Simulation summary

WNi (space group Cmcm) | DFT-HSE06 (remark: without LO-TO splitting) | highest-frequency Γ mode without LO–TO splitting 315 cm-1